Simulation summary

Formula & Space group & System & Theory & Remark & Result \\
\hline
Ca$_2$Ir$_2$InSn$_3$(010) & Cm, no. 8 & 6.5 Å film & DFT (LDA) & doubtful & DOS within ~0.2 eV of E$_F$ 0.725 states/eV per atom \\
Ta$_6$WC$_7$ & C2/m, no. 12 & neutral missing C atom (site 3 of 4), 56-atom cell, from the pure elements & DFT-HSE06 & doubtful: it includes the strain energy of another functional's geometry & E$_{form}$ 0.16 eV \\